Crystal & Case & Functional & Remark & Quadrupole coupling C_Q of ¹⁷O [MHz] & Field-gradient asymmetry η \\
\hline
amorphous InGaZnO₄ with a low mass density of 4.75 g cm⁻³ & O atom (bonded to 1 In and 3 Zn at 2.04 to 2.12 Å), quenched, defect-free, sample ID 4 & r2SCAN & such values missed their lab check; a learned potential made the glass & 2.59 & 0.85 \\